According to r2SCAN, Sc2Y2SrSi2S (space group P4/nmm) (remark: the magnetic order is undecided) has a maximum on-site magnetic moment of 0.25 μB, a μ_0M of 0.09 T, a Fermi-level spin polarization magnitude of 44 % and a ferromagnetic stabilization energy relative to the lowest competing magnetic order of 0.0 meV per magnetic atom.